Simulation summary

polar o-phase (Pca21) Hf0.5Zr0.5O2 (001) film with 8 layers of metal ions and vacuum on both sides, polar axis along c, alternating Hf and Zr planes, clean surfaces labeled by the as-cut polarization
functional: r2SCAN+rVV10
remark: this method missed its lab check; the film left that phase as it relaxed, and what it became depends on the search
interlayer relaxation between cation layers 7 and 8 relative to the bulk (numbered from the positive polar surface): 8.3 %

polar o-phase (Pca21) ZrO2 (101) film with 8 layers of metal ions and vacuum on both sides, polar axis along c, 1×2 cell, OH⁻ added to the positive face and H⁺ to the negative face, 1 of each per 74 Å² cell
functional: r2SCAN+rVV10
remark: not checked against measurements
interlayer relaxation between cation layers 7 and 8 relative to the bulk (numbered from the positive polar surface): -10.8 %